DFT results

Crystal, Case, Theory, Remark, Result
a-InGaZnO (In:Ga:Zn = 1:2:1), "In atom (bonded to 5 O at 2.01 to 2.27 Å), defect-free, melt-quenched sample 6", LAK on r²SCAN geometries, "such values missed their lab check, which had only other elements; a learned potential made the glass", ¹¹⁵In NQCC (C_Q) -151 MHz
O vacancy near the HfO2/SiO2/Si0.75Ge0.25(001) interface (Si0.75Ge0.25 strained to Si), "0.7 Å into the amorphous SiO2 from interface 1, the upper (001) face of Si0.75Ge0.25 against SiO2, total charge 0, reaction: Si-Si + HF → Si-F + H-Si", HISS, one path at one site in one model; the products have a lower arrangement; not checked against measurements, reverse activation energy 3.08 eV; energy of the final state relative to the initial state -1.72 eV
second transition state in the aqueous cleavage of the Mo-N bond of MoO2(OH)-NHMoO2OH (a cluster model of the oxidised surface of a nitride of Mo) by H2O2 (keeping its O-O bond), "3 further explicit waters, etchant at 1 mol/L, a path on which the metal first binds the new group; at this point: H transfer", B3LYP-D4/C-PCM, -, distance between the central Mo and the leaving N 2.412 Å; unsigned wavenumber of the imaginary mode 407 cm^-1
unfunctionalized NiAl(110), "ordered monolayer of the alkyne C8H6 (R-C≡CH → RCC* + ½ H2, R = phenyl), packing density 3.46 molecules/nm², 2 per supercell", rev-vdW-DF2, this kind of calculation missed its lab check; such changes were mostly too negative, ΔΦ -1.52 eV